Calculated properties

barium nickel tantalate (Ba3NiTa2O9) in P-3m1, neutral Ta_i, simulation box of 30 atoms
functional: DFT (PBEsol)
remark: doubtful: the moment doesn't fit the electron count, so bands are partly filled on this k-mesh
net spin moment of the cell: 1.148 μB
largest spin moment on one atom: 1.326 μB

ordered Na0.5Li0.5Ta0.5Nb0.5O3 in C2, neutral Cu_i, simulation box of 30 atoms
functional: DFT (PBE)
net spin moment of the cell: 0.999 μB
largest spin moment on one atom: 0.270 μB

Mg8S7Se in P3m1, neutral Mg vacancy (site 4 of 8), 48-atom cell
functional: AM05
net spin moment of the cell: 1.999 μB
largest spin moment on one atom: 0.441 μB

ordered In0.75Ga0.25Se0.75S0.25 in P3m1, Sb_Se (site 1 of 3), 1 out of 12
functional: PBE+D3
remark: doubtful
net spin moment of the cell: 0.334 μB
largest spin moment on one atom: 0.166 μB

iron(III) niobate (FeNbO4) in F222, Ni_Fe, 1 out of 6
functional: PBE+U
net spin moment of the cell: 2 μB
largest spin moment on one atom: 4.130 μB

rock-salt lead selenide, neutral V_Pb, simulation box of 32 atoms
functional: DFT (PBE)
remark: doubtful
net spin moment of the cell: 0.297 μB
largest spin moment on one atom: 0.015 μB

sodium chromium disulfide (NaCrS2) in R-3m, Cl_S, -3% biaxial strain in the (0001) plane, 1/14 doping
functional: DFT (PBEsol)
net spin moment of the cell: 20 μB
largest spin moment on one atom: 2.509 μB

In3AlN4 in P3m1, C substituting for N (site 3 of 4), 25% C
functional: HSE06 hybrid DFT
remark: doubtful
net spin moment of the cell: 0.120 μB
largest spin moment on one atom: 0.065 μB

ZnFe2HfO6 in R3, neutral O vacancy (site 2 of 2), 40-atom cell
functional: PBEsol+U
net spin moment of the cell: 0.000 μB
largest spin moment on one atom: 4.119 μB

ordered Sn0.5Si0.5C in P3m1, neutral V_Sn (site 1 of 3), simulation box of 36 atoms
functional: DFT (PBE)
remark: doubtful: the moment doesn't fit the electron count, so bands are partly filled on this k-mesh
net spin moment of the cell: 2.246 μB
largest spin moment on one atom: 0.223 μB

ordered Si0.5Ge0.5 in P3m1, P_Si (site 4 of 6), 1 out of 18
functional: RPBE
remark: doubtful
net spin moment of the cell: 0.306 μB
largest spin moment on one atom: 0.018 μB

anti-PbCl2-type cesium selenide, neutral V_Cs (3-fold site), simulation box of 24 atoms
functional: DFT (PBEsol)
remark: doubtful: the moment doesn't fit the electron count, so bands are partly filled on this k-mesh
net spin moment of the cell: 0.596 μB
largest spin moment on one atom: 0.054 μB

ordered Sn0.25Ge0.5Si0.25O2 in C2, Al_Ge, 1 out of 4
functional: DFT (PBEsol)
net spin moment of the cell: 1 μB
largest spin moment on one atom: 0.231 μB

TiSnO4 in Cmmm, vanadium substitutional on Ti, 1 out of 4
functional: r2SCAN meta-GGA
net spin moment of the cell: 1 μB
largest spin moment on one atom: 0.982 μB

double perovskite Ba2ScNbO6 in Fm-3m, Ti_Nb, Ti doping level: 25%
functional: DFT (PBEsol)
remark: doubtful: the k-mesh, or the interpolation on it, may be too coarse
net spin moment of the cell: 0.289 μB
largest spin moment on one atom: 0.022 μB

TaVO5 in Pnma, W_V, 1 out of 4
functional: r2SCAN meta-GGA
net spin moment of the cell: 0.918 μB
largest spin moment on one atom: 0.340 μB